Computed values

| crystal | space group | system | functional | result |
|---|---|---|---|---|
| ZnPdRuY₂ | #44 | - | TM | density of states within about 0.2 eV of the Fermi level 0.549 states/eV per atom |
| GaIn₂Ag₃O₆ | #12 | - | r2SCAN meta-GGA | mean electron effective mass 0.32 electron masses |
| PbHg2MgTe3S | P1 | - | GGA-PBEsol | density 6.880 g/cm³; mean distance to the nearest neighbour 2.650 Å; lattice constant a 6.067 Å; lattice constant b 6.321 Å; lattice constant c 7.390 Å; mean distance from Te to its 4 nearest neighbours 2.903 Å |
| RbCsTeF₆ | #143 | -1% biaxial strain parallel to (0001) | r2SCAN meta-GGA | lattice constant a 6.590 Å; lattice constant c 4.452 Å; density 4.561 g/cm³; mean distance to the nearest neighbour 2.244 Å; shortest distance from Te to its first shell of neighbours 1.976 Å; longest distance from Te to its first shell of neighbours 2.151 Å |
| HfSTe | #166 | - | rVV10 | volume 27.2 Å³ per atom |
| NaKTeBr₆ | #149 | - | PET-OMat-S (machine-learned potential) | formation energy -1.11 eV per atom |
| HgCdSTe | #25 | - | HSE06 hybrid DFT | mean electron effective mass 0.06 electron masses |
| TaLi₃SSe₃ | #160 | - | DD-r2SCANH | computed band gap 4.96 eV |